Lu2NbO8V (I-4); optB88-vdW (remark: doubtful: it includes the strain energy of another functional's geometry); mixing energy relative to LuVO4 and LuNbO4 in the I41/a structure: 4.763 meV/atom